Calculated properties

Ca4N2ClF (space group R-3m); r²SCAN; D_calc 2.95 g/cm³; E_hull (compound itself excluded from the hull) 6 meV atom⁻¹; cohesion energy 4.55 eV/atom